DFT results

1. FeScIn2O6 [R3, No. 146], at a temperature of 300 K: r2SCAN+U frequency below which heat is carried (50%) 67 cm-1, frequency below which heat is carried (90%) 146 cm-1